First-principles data

We ran r²SCAN on a single N-for-O substitution in a low-density model of amorphous InGaZnO4 at 4.75 g/cm³ (remark: a learned potential made the glass; not checked against measurements, and a related check on crystals missed) and found that its spread (1σ) of the +1/-1 defect transition level over sites is 0.20 eV.